Simulation summary

When Cr2P in Pnma is calculated with rev-vdW-DF2 (remark: doubtful: it includes the strain energy of another functional's geometry), the formation energy is -0.36 eV/atom.

When BiCoGaInLa in No. 1 is calculated with BEEF-vdW, the density of states within about 0.4 eV of the Fermi level is 0.402 states/eV per atom.